SnSi4C5 [R3m], N(C) defect (site 3 of 5), 5% N
functional: PBEsol
theoretical widest band gap in the vicinity of the Fermi level: 0.772 eV
theoretical E_LUMO − E_HOMO: 0.000 eV

zircon-type BNbO4, Vac(O)^{0} defect, 36-atom cell
functional: HSE06
theoretical widest band gap in the vicinity of the Fermi level: 2.446 eV
theoretical E_LUMO − E_HOMO: 1.202 eV

zinc-blende ZnS [F-43m], Se substituting for S, 1 in 16
functional: PBEsol
theoretical widest band gap in the vicinity of the Fermi level: 2.017 eV
theoretical E_LUMO − E_HOMO: 2.017 eV
experiment: undoped ZnS (cubic, F-43m): band gap = 3.8 eV (single crystal)

Zr2O3Se [Pmm2]
functional: LDA
theoretical widest band gap in the vicinity of the Fermi level: 1.187 eV
theoretical E_LUMO − E_HOMO: 1.187 eV